| Compound | Case | Theory | Remark | Initial-state contribution to the O 1s binding energy shift from the average over O atoms in the defect-free film [eV] | Defect-induced initial-state shift in the O 1s binding energy of the same atom [eV] |
|---|---|---|---|---|---|
| amorphous InGaZnO₄ with a low mass density of 5.53 g cm⁻³ | O atom (bonded to 1 In, 1 Ga and 2 Zn; to 1 In and 3 Zn without the defect; 3.56 Å from the defect) at interstitial H (charge -1; as a hydroxyl; nearest metals Zn at 2.4 Å, Zn at 2.6 Å, In at 2.8 Å, Zn at 3.2 Å and In at 3.3 Å) | r²SCAN | not checked against measurements; a learned potential made the glass; metals trap two of the electrons, and in HSE06 such forms are almost never as stable as charge +1; without the cell's charged background, about 0.2 eV higher per unit of positive charge; with the core hole its sign may differ | 0.21 | 0.18 |